Computed values

We ran PBE+D3 on ordered In0.5Ga0.5BPSb [P3m1] ((2,2) superlattice) and found that its computed E_g is 0.18 eV.